## clean (001) face of HfO2 in the monoclinic phase, surface Hf atom (bonded to 6 O, and to F of the adsorbate; 1.1 Å below the adsorbate-free surface's top heavy atom; Hf-O 1.97 to 2.62 Å, Hf-adsorbate F 2.16 Å) beside reacted hexafluorobutadiene (split into C4F4 (on Hf and O) and 2 × F (on Hf)), surface concentration Γ = 0.95 nm⁻²
PBEsol ΔSCF on r2SCAN+rVV10 geometries results
remark: its lab check passed, but had no case like this; the surface is metastable, as it has a lower form; its calibration, in a metal, may not carry over; other products may be lower; less sure for a transition metal in a compound
BE(Hf 4f7/2) relative to E_vac of the surface prior to adsorption (single-line experimental calibration): 21.49 eV